monoclinic hafnia, nearest-neighbor Sn_{Hf}–Nb_{Hf} pair, charge -2, spin 1/2, about C1 symmetry, nucleus: Hf with 7 O at 2.05 to 2.23 Å, 3.39 Å from the atom with the most spin; DD-PBE0 on HSE06 geometries; Voronoi atomic spin population ρ 0.006 electrons
4H-silicon carbide, nearest-neighbor Ti_{Si}–Si_{C} pair, 4H polytype, charge +3, spin 1/2, on the quasi-cubic site of C and the quasi-cubic site of Si, about Cs symmetry, nucleus: Si with 4 C at 1.85 to 1.92 Å, 2.81 Å from the atom with the most spin, mean of 2 alike; DD-PBE0 on HSE06 geometries (remark: the ground state is unsure); Voronoi atomic spin population ρ 0.002 electrons
α-quartz silica [P3_221], nearest-neighbor Cu_{i}–Zr_{Si} pair, charge 0, spin 1/2, about C1 symmetry, nucleus: Cu with 3 O at 2.13 to 2.44 Å and 1 Zr at 2.61 Å, part of the defect and with the most spin; r2SCAN on HSE06 geometries (remark: this charge is never the stable one); Voronoi atomic spin population ρ 0.425 electrons
zinc blende Si0.5Ge0.5 [F-43m], nearest-neighbor P_{Si}–P_{Ge} pair, an ordered alloy, charge +1, spin 1/2, about C3v symmetry, nucleus: Si with 4 Ge at 2.40 Å, 7.95 Å from the atom with the most spin, mean of 3 alike; r2SCAN on HSE06 geometries; Voronoi atomic spin population ρ 0.016 electrons
baddeleyite (zirconium dioxide), nearest-neighbor N_{O}–F_{O} pair, charge -1, spin 1/2, on the O site with 4 Zr at a mean 2.21 Å and the O site with 3 Zr at a mean 2.09 Å, about C1 symmetry, nucleus: F with 3 Zr at 2.18 to 2.31 Å, part of the defect, 2.18 Å from the atom with the most spin; PBEsol on HSE06 geometries; Voronoi atomic spin population ρ 0.009 electrons
diamond-cubic germanium [Fd-3m], Hg_{Ge}, at the measured lattice, charge 0, spin 1, about C3v symmetry, nucleus: Ge with 4 Ge at 2.43 to 2.46 Å, 3.99 Å from the atom with the most spin, mean of 3 alike; HSE06 hybrid DFT (remark: the ground state is unsure; probably depends on the cell's size; sensitive to the k-mesh); Voronoi atomic spin population ρ 0.016 electrons; s-orbital spin population in the atom's PAW sphere 0.001 electrons; net p-electron spin within the atom's projector augmented-wave sphere 0.011 electrons
zinc blende gallium arsenide, nearest-neighbor V_{Ga}–Te_{As} pair, charge 0, spin 1, about C3v symmetry, nucleus: Ga with 4 As at 2.45 to 2.48 Å, 2.46 Å from the atom with the most spin, mean of 6 alike; DD-PBE0 on HSE06 geometries (remark: the ground state is unsure; probably depends on the cell's size); Voronoi atomic spin population ρ 0.023 electrons
anatase titanium dioxide [I4_1/amd], nearest-neighbor N_{O}–N_{O} pair, charge +1, spin 1/2, about Cs symmetry, nucleus: Ti with 4 O at 1.88 to 1.93 Å and 2 N at 1.93 to 2.09 Å, 2.09 Å from the atom with the most spin; DD-PBE0 on HSE06 geometries (remark: this charge is never the stable one); Voronoi atomic spin population ρ 0.036 electrons
wurtzite aluminum nitride, nearest-neighbor Hf_{Al}–Ge_{Al} pair, charge +1, spin 1/2, about C1 symmetry, nucleus: Hf with 4 N at 2.02 to 2.08 Å, part of the defect, 2.89 Å from the atom with the most spin; DD-PBE0 on HSE06 geometries (remark: this charge is never the stable one); Voronoi atomic spin population ρ 0.190 electrons
zinc blende gallium phosphide [F-43m], nearest-neighbor V_{Ga}–Si_{Ga} pair, charge -1, spin 1/2, about C1 symmetry, nucleus: P with 3 Ga at 2.35 Å, with the most spin; r2SCAN on HSE06 geometries; Voronoi atomic spin population ρ 0.561 electrons
tetragonal SrTiO3 [I4/mcm], Co on Ti's site, charge +1, spin 1, about C1 symmetry, nucleus: Co with 6 O at 1.75 to 1.99 Å, part of the defect and with the most spin; PBEsol on HSE06 geometries (remark: a lower, rearranged state exists; some of the distortion may be the host's own); Voronoi atomic spin population ρ 1.210 electrons
diamond cubic silicon [Fd-3m], nearest-neighbor Te_{Si}–Te_{Si} pair, charge +1, spin 1/2, about C3v symmetry, nucleus: Te with 3 Si at 2.56 to 2.57 Å, part of the defect, 2.56 Å from the atom with the most spin; HSE06 hybrid DFT (remark: probably depends on the cell's size); Voronoi atomic spin population ρ 0.027 electrons; s-orbital spin population in the atom's PAW sphere 0.025 electrons; net p-electron spin within the atom's projector augmented-wave sphere -0.003 electrons; integrated d spin density inside the atomic PAW sphere 0.005 electrons
beta-Si3N4 [P63/m], P on Si's site next to Ti on Si's site, charge 0, spin 1/2, about C1 symmetry, nucleus: P with 4 N at 1.58 to 1.67 Å, part of the defect, 3.01 Å from the atom with the most spin; r2SCAN on HSE06 geometries; Voronoi atomic spin population ρ 0.014 electrons
θ-Al2O3 [C2/m], Hf on Al's site next to a vacancy of Al, charge +1, spin 3/2, on the Al site with 4 O at a mean 1.77 Å and the Al site with 4 O at a mean 1.77 Å, about Cs symmetry, nucleus: Hf with 6 O at 1.98 to 2.16 Å, part of the defect, 3.41 Å from the atom with the most spin; HSE06 hybrid DFT (remark: the ground state is unsure); Voronoi atomic spin population ρ -0.006 electrons; integrated d spin density inside the atomic PAW sphere -0.008 electrons
cubic carbon (C) [Fd-3m], nearest-neighbor C_{i}–Al_{C} pair, charge -2, spin 1/2, about Cs symmetry, nucleus: C with 4 C at 1.39 to 1.55 Å, 1.39 Å from the atom with the most spin; r2SCAN on HSE06 geometries; Voronoi atomic spin population ρ -0.001 electrons
ordered Hf0.5Zr0.5O2 [Pc], nearest-neighbor La_{Hf}–Al_{Zr} pair, polar orthorhombic phase, Hf and Zr in alternate (001) planes, charge -1, spin 1/2, about C1 symmetry, nucleus: Hf with 7 O at 2.05 to 2.27 Å, 2.11 Å from the atom with the most spin; DD-PBE0 on HSE06 geometries (remark: this charge is never the stable one); Voronoi atomic spin population ρ -0.016 electrons
zinc-blende InP [F-43m], Mn on In's site, charge -1, spin 5/2, about Td symmetry, nucleus: In with 4 P at 2.55 to 2.56 Å, 8.35 Å from the atom with the most spin, mean of 12 alike; PBEsol on HSE06 geometries; Voronoi atomic spin population ρ 0.002 electrons
A-lanthana, nearest-neighbor Ge_{La}–F_{O} pair, charge +1, spin 1/2, on the O site with 6 La at a mean 2.73 Å, about Cs symmetry, nucleus: F with 5 La at 2.54 to 2.91 Å, part of the defect, 3.3 Å from the atom with the most spin; r2SCAN on HSE06 geometries (remark: this charge is never the stable one); Voronoi atomic spin population ρ 0.015 electrons
bixbyite yttria, Cl_{O}, charge -1, spin 1, about C1 symmetry, nucleus: Y with 6 O at 2.23 to 2.37 Å, 3.53 Å from the atom with the most spin, mean of 2 alike; DD-PBE0 on HSE06 geometries; Voronoi atomic spin population ρ 0.141 electrons
h-BN [P63/mmc], Si on B's site next to a vacancy of B, at the measured lattice, charge -3, spin 1/2, about C1 symmetry, nucleus: Si with 3 N at 1.69 to 1.80 Å, part of the defect and with the most spin; DD-PBE0 on HSE06 geometries; Voronoi atomic spin population ρ 0.554 electrons
ZrSiO4 [I41/amd], F on O's site next to Y on Zr's site, charge +1, spin 1/2, about C1 symmetry, nucleus: O with 1 Si at 1.66 Å and 2 Zr at 2.23 to 2.28 Å, 2.44 Å from the atom with the most spin; r2SCAN on HSE06 geometries; Voronoi atomic spin population ρ 0.276 electrons
wurtzite zinc oxide, nearest-neighbor Na_{Zn}–Ag_{Zn} pair, charge 0, spin 1, about Cs symmetry, nucleus: Zn with 4 O at 1.95 to 1.96 Å, 3.35 Å from the atom with the most spin, mean of 2 alike; PBEsol on HSE06 geometries; Voronoi atomic spin population ρ 0.014 electrons
alpha-gallium nitride, Re_{Ga}, charge +1, spin 1/2, about Cs symmetry, nucleus: Ga with 4 N at 1.93 to 1.97 Å, 3.15 Å from the atom with the most spin; HSE06 hybrid DFT; Voronoi atomic spin population ρ 0.000 electrons
beta-Ga2O3 [C2/m], interstitial C, charge +1, spin 1/2, about C1 symmetry, nucleus: O with 1 C at 1.40 Å and 2 Ga at 1.93 to 2.10 Å, 1.4 Å from the atom with the most spin; r2SCAN on HSE06 geometries (remark: this charge is never the stable one); Voronoi atomic spin population ρ 0.077 electrons